Computed values

According to DD-r2SCAN, the (V_O–V_O) defect complex in corundum (alumina) (total magnetic moment 0 μB for q = +2 and 1 μB for q = +1) (remark: such values missed their lab check) has a relaxation energy in charge state +2, from the equilibrium geometry of charge state +1 of 1.19 eV, a dimensionless Huang–Rhys coupling constant S for the defect relaxing in charge state +2 from its charge +1 geometry of 18, a ħω_eff, charge state q = +2, along the +2/+1 configuration coordinate of 56 meV, a relaxation energy in charge state +1, from the equilibrium geometry of charge state +2 of 1.17 eV, a dimensionless Huang–Rhys coupling constant S for the defect relaxing in charge state +1 from its charge +2 geometry of 18 and a ħω_eff, charge state q = +1, along the +2/+1 configuration coordinate of 56 meV.

According to hybrid DFT (HSE06), O on C's site next to a vacancy of C in 4H-SiC (P63mc) (on the hexagonal site of C and the quasi-cubic site of C, net spin 1 μB at charge +1 and 0 μB at charge 0) (remark: such values missed their lab check) has a relaxation energy in charge state +1, from the equilibrium geometry of charge state 0 of 0.48 eV, a dimensionless Huang–Rhys coupling constant S for the defect relaxing in charge state +1 from its charge 0 geometry of 9.4, a ħω_eff, charge state q = +1, along the +1/0 configuration coordinate of 45 meV, a relaxation energy in charge state 0, from the equilibrium geometry of charge state +1 of 0.52 eV, a dimensionless Huang–Rhys coupling constant S for the defect relaxing in charge state 0 from its charge +1 geometry of 9.3 and a ħω_eff, charge state q = 0, along the +1/0 configuration coordinate of 51 meV.